Simulation summary

Crystal	Space group	Case	Method	Result
tetragonal CuFePt3Ni3	P-4m2, #115	-	PBE	net spin moment 0.75 μ_B/atom
ZrSi2-type hafnium digermanide	-	(001) plane strained biaxially by +1%	r2SCAN	first-shell Ge bond distance (max.) 2.885 Å; strain along the (001) plane normal -0.639 %
PdCuNiSn	F-43m	-	PBEsol	mean density of states in a window of roughly ±0.2 eV centred on EF 0.494 states/eV per atom; Fermi-surface average of vF 7.110 10⁵ m/s
Ge3Si3N8	Cc	+2.4% biaxial strain in the (001) plane	HSE06@PBE	computed VBM–CBM gap 4.10 eV